Simulation summary

CoNi2Ge6 (I4/mmm)
functional: DFT-PBE
density of states within about 0.2 eV of the Fermi level: 0.411 states/eV per atom
shear modulus (Hill average): 34.40 GPa
Young's modulus (Hill average): 93.09 GPa
elastic constant C11: 152.6 GPa
elastic constant C12: 81.70 GPa
elastic constant C13: 83.04 GPa

rhombohedral ZnCdGe₂O₆ (R3)
functional: MACE-MPA-0 (machine-learned potential)
volume: 11.1 Å³ per atom